Calculated properties

Compound & Symmetry & Method & Remark & Bulk modulus B$_{0}$ [GPa] \\
\hline
V6GaAl5 & C2/m & PET-OMAD-S (machine-learned potential) & doubtful: it relaxed to a cell whose proportions differ from the given one's by over 8% & 150 \\
C$_{4}$Si$_{3}$V & P3m1 & MACE-MPA-0 (machine-learned potential) & - & 197 \\
GePbSi$_{10}$ & Cm & MACE-MPA-0 (machine-learned potential) & - & 74 \\
MnCoNi6 & P4/mmm & MACE-MPA-0 (machine-learned potential) & - & 194 \\
Pb2HgGa2O6 & R-3m & MACE-MPA-0 (machine-learned potential) & - & 45 \\
ScSi$_{3}$ & Pm$\bar{3}$m & DFT (LDA) & - & 104 \\
BaPb$_{6}$Zr & P4/mmm & PET-OMat-S (machine-learned potential) & - & 37 \\
SSe$_{2}$Te$_{2}$Zn$_{5}$ & R3m & SevenNet-l3i5 (machine-learned potential) & - & 52 \\